{"compound": "Sr2Bi3Sb3", "space_group": "P4mm", "method": "r2SCAN+rVV10", "density ρ [g/cm^3]": 8.03, "formation energy with respect to competing phases [meV atom⁻¹]": 121, "cohesion energy [eV per atom]": 2.97, "DOS at E_F [per eV per atom]": 0.43}
{"compound": "BeRh2SiO6", "space_group": "P-6m2", "method": "r²SCAN", "density ρ [g/cm^3]": 6.00, "cohesion energy [eV per atom]": 5.21}
{"compound": "La2Pt2Al", "space_group": "Immm", "method": "r²SCAN", "density ρ [g/cm^3]": 9.97, "formation energy with respect to competing phases [meV atom⁻¹]": 64, "DOS at E_F [per eV per atom]": 0.71}
{"compound": "Tl2Te", "space_group": "Fm-3m", "method": "HSE", "density ρ [g/cm^3]": 7.24, "formation energy with respect to competing phases [meV atom⁻¹]": 60}